DFT results

r²SCAN gives MgZnO2 (Pmc21) a phonon thermal conductivity κ<sub>ph</sub> in the direction where it is highest, from the Boltzmann equation with r2SCAN at 300 K of 38.48 W m-1 K-1.